Calculated properties

sodium peroxide (NaO) [No. 64], neutral V<sub>Na</sub>, 32-atom supercell by r2SCAN+D3(BJ) → net spin moment of the cell 1 μB, largest spin moment on one atom 0.140 μB
Fr<sub>2</sub>Te<sub>3</sub> (1 1 0) [No. 36], d<sub>slab</sub> = 20.8 Å by HSE06 → calculated band gap 1.45 eV
Hf<sub>2</sub>Pt<sub>9</sub>Bi [No. 123], neutral V<sub>Pt</sub> (site 3 of 4), 24-atom supercell by r²SCAN → density of states within about 0.4 eV of the Fermi level 0.396 states/eV per atom
Ta<sub>3</sub>Mn (1 1 0) [No. 123], d<sub>slab</sub> = 8.8 Å by GGA-PBEsol → work function 4.64 eV
Zr3S4Se2 [P-3m1] by DD-r2SCANH → calculated widest gap near the Fermi level 1.458 eV, calculated gap between filled and empty levels 1.458 eV
Sc3Se [I-4] by GGA-PBEsol → formation energy -0.82 eV per atom
MnFeCoNi [No. 156] by GGA-PBEsol → volume 10.2 Å³ per atom
Sc<sub>2</sub>RuIr (1 1 0) [No. 225], d<sub>slab</sub> = 4.5 Å by HSE06 → density of states within about 0.2 eV of the Fermi level 0.683 states/eV per atom
SrCo2Ga3 [Cmcm], neutral Co interstitial, 24-atom cell by vdW-DF2 → density of states within about 0.4 eV of the Fermi level 0.770 states/eV per atom, spin polarisation near the Fermi level -13.72 %, net spin moment of the cell 2.265 μB, largest spin moment on one atom 1.242 μB
NbWSi<sub>2</sub>C<sub>4</sub> [No. 156], neutral V<sub>W</sub>, 32-atom cell, chemical potentials of the pure elements by r2SCAN+SOC → formation energy 1.95 eV
Sn<sub>3</sub>BiTe<sub>4</sub> [No. 166], neutral O<sub>i</sub>, 32-atom cell, chemical potentials of the pure elements by r²SCAN → formation energy -1.77 eV
Hf<sub>2</sub>NbTe<sub>2</sub> [No. 139], neutral V<sub>Hf</sub>, 25-atom supercell by r2SCAN+D3(BJ) → mean outward shift of the defect site's first shell of neighbours -0.037 Å, largest shift of a host atom 0.107 Å
CrRh2Te4 [C2/m] by GGA-PBEsol → volume 21.7 Å³ per atom
strontium peroxide (SrO<sub>2</sub>) [No. 71], (1 1 0) face, d<sub>slab</sub> = 9.1 Å by HISS → calculated smallest direct gap 5.308 eV
SnGe [Cm], neutral Ge vacancy (next to 2 Ge and 2 Sn), 36-atom cell, Sn-rich by MACE-MPA-0 (machine-learned potential) → formation energy 0.80 eV
Mg<sub>4</sub>RuRhIrAu [No. 10] by PET-OMAD-S (machine-learned potential) → formation energy -0.25 eV per atom
titanium triselenide (TiSe<sub>3</sub>) [No. 11] by rev-vdW-DF2 → density of states within about 0.4 eV of the Fermi level 0.248 states/eV per atom
galena (PbS) [Fm-3m], Ir substituting for Pb, 1 in 16 by HSE06 → calculated gap between filled and empty levels 0.000 eV, largest spin moment on one atom 0.278 μB
LaIr2Ge2 [P4/nmm], (100) surface, 4.3 Å film by r²SCAN → density of states within about 0.2 eV of the Fermi level 0.421 states/eV per atom
Ag<sub>5</sub>In<sub>3</sub> [No. 65], Au<sub>Ag</sub> (site 1 of 3), 1 of 20 replaced by r2SCAN+SOC (remark: doubtful: it includes the strain energy of another functional's geometry) → substitution energy -0.24 eV
VSnPt<sub>2</sub>Se<sub>8</sub> [No. 12], ultrathin sheet, layer number N = 1 by r2SCAN+rVV10 (remark: doubtful: differences from other cells or methods may come from unequal k-meshes, smearings or other settings) → spin polarisation near the Fermi level 54.24 %
Fr<sub>2</sub>AsOF<sub>5</sub> [No. 107] by GGA-PBEsol → shear modulus (Hill average) 5.65 GPa, Young's modulus (Hill average) 15.23 GPa, elastic constant C11 24.05 GPa, elastic constant C12 12.92 GPa, elastic constant C13 13.06 GPa
GeBi<sub>2</sub>Te<sub>4</sub> [No. 166], Ti<sub>Bi</sub>, 1 of 8 replaced by r2SCAN+rVV10 (remark: doubtful) → calculated widest gap near the Fermi level 0.313 eV, calculated gap between filled and empty levels 0.197 eV [measured: undoped GeBi2Te4 (R-3m): band gap 0.18 eV]
Sc<sub>4</sub>TiIn<sub>5</sub> [No. 123] by GGA-PBEsol → formation energy -0.44 eV per atom
La<sub>6</sub>CoTe<sub>2</sub> [No. 157] by r2SCAN+SOC → density of states within about 0.4 eV of the Fermi level 1.039 states/eV per atom
HfGa2-type TiAl<sub>2</sub>, Co<sub>Ti</sub>, 1 of 8 replaced by PET-OMat-S (machine-learned potential) → substitution energy 1.04 eV
strontium orthogermanate (Sr<sub>2</sub>GeO<sub>4</sub>) [No. 70], (0 1 0) face, d<sub>slab</sub> = 10.4 Å by GGA-PBEsol → surface energy 0.97 J/m²
Ta<sub>4</sub>WC<sub>2</sub>N<sub>3</sub> [No. 156], neutral V<sub>N</sub> (site 3 of 3), 40-atom supercell by HSE06 → density of states within about 0.4 eV of the Fermi level 0.265 states/eV per atom
Ta<sub>4</sub>Ru (1 1 0) [No. 87], d<sub>slab</sub> = 15.3 Å by r2SCAN+D3(BJ)-ATM → surface energy 3.63 J/m²
Bi<sub>2</sub>SbTe (11-20) [No. 166], d<sub>slab</sub> = 6.9 Å by r²SCAN (remark: doubtful: it includes the strain energy of another functional's geometry) → surface energy 0.38 J/m²
Sc2Te3 [Immm], (010) surface, 8.7 Å film by vdW-DF-cx (remark: doubtful: it includes the strain energy of another functional's geometry) → surface energy 0.48 J/m²
ScAlGa<sub>2</sub>Nb<sub>4</sub>O<sub>16</sub> [No. 1] by CAM-B3LYP → calculated band gap 7.97 eV